DFT results

CuMn2O5 (space group C2/c)
functional: r2SCAN+U+rVV10
volume: 9.6 Å³/atom